First-principles data

The reaction Mo(PhEt)2 → C16H19Mo* + H* (by C-H scission; Mo(PhEt)2 = bis(ethylbenzene)molybdenum) at a full inhibitor layer of butylphosphonic acid (bound by BuPO3H2 → PC4H10O3* + ½ H2; 5.9 per nm²) on clean Mo(110) surface (1.54 nm² supercell, gas pressure 10 Pa) was studied in transition-state theory on optB88-vdW//r2SCAN+rVV10 (remark: not checked against measurements; from a constrained structure, not a true saddle; the final products' energy is unknown; the inhibitors move aside, over an unknown barrier; with estimated vibrations), where its log10 of the net rate per site in s⁻¹ at 150 °C, ignoring competing reactions equals -126.5, its log10 of the net rate per site in s⁻¹ at 250 °C, ignoring competing reactions equals -102.7 and its log10 of the net rate per site in s⁻¹ at 350 °C, ignoring competing reactions equals -86.5.